Calculated properties

monoclinic C8H20N2O2S [C2/c] | HSE06 hybrid DFT | calculated bandgap 6.92 eV
monoclinic sodium hexachloropalladate [P21/c] | HSE06 hybrid DFT | calculated bandgap 2.73 eV
triclinic KGeSe3 [P-1] | HSE06 hybrid DFT | calculated bandgap 2.15 eV
monoclinic La4O2Se3 [C2/m] | HSE06 hybrid DFT | calculated bandgap 0.00 eV